Calculated properties

compound; system; theory; remark; field-induced polarization perpendicular to the film at 1 MV/cm, for the softer field polarity [μC/cm²]; dielectric energy storage density under 1 MV/cm perpendicular to the film for the softer field sign [J/cm³]
perovskite SrTiO3 with 4 Ba for Sr in 8 formula units; one quasi-random cell, (111) film clamped to the lattice of SrRuO3, space group Cc, pseudocubic axes a ≤ b ≤ c, single domain at 0 K and fixed strain; DFT (LDA); "the same calculation in r2SCAN+rVV10 missed its lab check; for one orientation of the dopants; seems to include a switch that may be irreversible; the cell is polar, so this may be a frozen ferroelectric's response; r2SCAN+rVV10 missed a lab check of how strain shifts anatase's soft mode; omits the quantum motion that keeps real SrTiO3 non-polar"; 41.31; 4.91